Task: estimate the DFT-LDA result for smithsonite (ZnCO3) in R-3c.
Answer: electron effective mass 0.68 m0

Task: estimate the rev-vdW-DF2 result for MnNiP2S6 in C2 (remark: doubtful: the gap is so narrow that the bands may be inverted).
Answer: electron effective mass 1.10 m0

Task: estimate the r2SCAN meta-GGA result for Sc2O2Se in I-4m2.
Answer: electron effective mass 0.27 m0

Q: What does r2SCAN+rVV10 give for SnGeO3 in C2/m (+1.5% biaxial strain in the (001) plane, other dimensions held)?
A: The electron effective mass is 0.36 m0.

Q: What does mBJ give for GaBNP in P-6m2?
A: The electron effective mass is 0.34 m0.

Task: estimate the revPBE+D3(BJ) result for KNaMgF4 in I4mm (-3.6% biaxial strain in the (001) plane, other dimensions held).
Answer: electron effective mass 0.57 m0

Q: What does SCAN give for GeHf5N8 in Pm (remark: doubtful)?
A: The electron effective mass is 0.44 m0.

Q: What does rev-vdW-DF2 give for the tungsten molybdenum telluride W3MoTe8 in P-6m2 (-1.2% uniaxial strain along [11-20]) (remark: doubtful)?
A: The electron effective mass is 0.46 m0.